First-principles data

compound; system; theory; remark; +1/-1 transition energy above the valence-band top of single-layer MoS2 [eV]
interstitial H near the interface of amorphous Al2O3 on monolayer MoS2; 2.4 Å into the amorphous Al2O3 from interface 1, bonded to 1 O at charge +1, bonded to 1 H at charge -1; HISS; "one site in one model; one charge is only metastable; the defect moves or rebonds away from this site; its depth differs with its charge; the same calculation in HSE06 missed its lab check"; 3.01